formula	symmetry	case	functional	remark	result
cubic Ir$_{2}$FeMg	Fm$\bar{3}$m	-	PBEsol+SOC	-	magnetic moment 1.0 μB per atom
B20 NiSi	P2$_{1}$3	Co$_{\mathrm{Ni}}$, 12.5% Co substitution	r2SCAN	-	density of states within about 0.4 eV of the Fermi level 0.301 states/eV per atom
tetragonal Zn$_{4}$PtMg$_{5}$	P4/mmm	Pt$_{\mathrm{Zn}}$ (q = 0) (8-fold site), 40-atom supercell, referenced to the pure elements	r2SCAN	doubtful	formation energy -1.9 eV
tetragonal Sn$_{2}$Ru	I4/mcm	-	SOGGA	-	density of states within about 0.4 eV of the Fermi level 0.677 states/eV per atom
Ti4NO	I41md	-	HSE06	-	density of states within about 0.4 eV of the Fermi level 0.392 states/eV per atom
cubic VHf$_{3}$N$_{4}$	Pm$\bar{3}$m	-	PBEsol	not the ground state	formation energy -1.7 eV per atom
cubic NbTaK$_{2}$O$_{6}$	Fm$\bar{3}$m	-	HSE06	-	formation energy -2.7 eV per atom
orthorhombic Zn$_{7}$MgSeTe$_{7}$	Pmm2	-	PBEsol	-	volume 28 Å³ per atom
Bi$_{2}$ScSbSe$_{6}$	-	As$_{\mathrm{Se}}$ (site 2 of 6) in a sheet, 1 in every 24 substituted	HSE06	doubtful	work function 6.1 eV
NiBi	Cmcm	-	r2SCAN+rVV10	-	density of states within about 0.4 eV of the Fermi level 0.619 states/eV per atom
Be2HgZnS4	Cm	-	r2SCAN	-	electron effective mass 0.24 electron masses
LuHCl	-	free-standing 2D crystal	PBEsol	-	work function 3.2 eV
monoclinic AlGa$_{2}$As$_{3}$	C2	Si$_{\mathrm{As}}$ (site 2 of 3), 1 in every 24 substituted	WC	doubtful: it includes the strain energy of another functional's geometry	substitution energy 1.5 eV
N$_{2}$S$_{3}$Cl$_{2}$	-	Br$_{\mathrm{S}}$ (site 3 of 3) in a sheet, 1 in every 15 substituted	SCAN+rVV10	doubtful	ionization energy 6.1 eV
orthorhombic Ga$_{3}$AlCu$_{4}$Y$_{2}$	Amm2	-	PET-OMAD-S (machine-learned potential)	-	transverse speed of sound in a polycrystal 2.207 km/s; elastic Debye temperature 289.1 K
ScRhAu2	I4/mmm	(100) surface, 5.8 Å film	HSE06	doubtful	density of states within about 0.2 eV of the Fermi level 0.547 states/eV per atom
hexagonal Co$_{7}$Rh	P$\bar{6}$m2	Ru$_{\mathrm{Co}}$ (site 2 of 3), 1 in every 21 substituted	PBEsol	-	density of states within about 0.4 eV of the Fermi level 1.176 states/eV per atom; spin polarisation near the Fermi level -17.06 %; net spin moment of the cell 32.16 μB; largest spin moment on one atom 1.720 μB
orthorhombic Cd$_{5}$STe$_{4}$	Imm2	(1 0 0)-oriented surface, t$_{film}$ = 6.7 Å	HSE06	-	surface energy 0.3 J/m²
orthorhombic HgCd$_{3}$Se$_{4}$	Pmc2$_{1}$	-	DD-r2SCANH	-	calculated widest gap near the Fermi level 1.318 eV; calculated gap between filled and empty levels 1.318 eV
tetragonal CuAg$_{2}$AsS$_{4}$	I$\bar{4}$	Hg$_{\mathrm{Ag}}$ (site 1 of 2), 1 in every 8 substituted	PET-OMAD-S (machine-learned potential)	-	substitution energy 0.2 eV
monoclinic Zr$_{2}$Hf$_{2}$N$_{3}$	Cm	-	MS0	-	density of states within about 0.4 eV of the Fermi level 0.425 states/eV per atom
MgY4Ga3	P4/mmm	Ag substituting for Mg, 1 in 4	PBEsol	-	density of states within about 0.4 eV of the Fermi level 0.574 states/eV per atom
GaNbO4	P2/c	(001) surface, 7.4 Å film	HISS+SOC	-	ionization energy 8.5 eV
RbKCdO2	I4mm	(110) surface, 8.5 Å film	HSE06	-	ionization energy 4.8 eV